{"formula": "As1 Ga2 N1", "sg": "R3m, rhombohedral", "case": "(11-20) surface, 7.3 Å film", "xc": "DFT (LDA)", "remark": "doubtful: it includes the strain energy of another functional's geometry", "specific surface energy [J m⁻²]": 0.42}